Calculated properties

Formula & Space group & System & Method & Result & experiment \\
\hline
A15 V3Ga & Pm-3n & spins alternating (111) planes & PBE & density 6.694 g/cm³; mean distance to the nearest neighbour 2.469 Å & V3Ga (A15 (Cr3Si type), Pm-3n): density 6.6 g/cm³ \\
KVAs & P4/nmm & - & PBEsol & density 3.406 g/cm³; mean distance to the nearest neighbour 2.729 Å; lattice constant a 3.845 Å; lattice constant c 10.88 Å; mean distance from the V site to its 4 nearest neighbours 2.486 Å & - \\
Sr$_{2}$HgB$_{2}$O$_{6}$ & R$\bar{3}$m & - & r2SCAN & density 5.662 g/cm³; mean distance to the nearest neighbour 1.709 Å; lattice constant a 5.266 Å; lattice constant c 18.07 Å; mean distance from the Sr site to its 12 nearest neighbours 2.792 Å & - \\
HfWSi & F$\bar{4}$3m & - & PBEsol & density 11.32 g/cm³; mean distance to the nearest neighbour 2.649 Å; lattice constant a 6.118 Å; mean distance from the W site to its 8 nearest neighbours 2.649 Å & - \\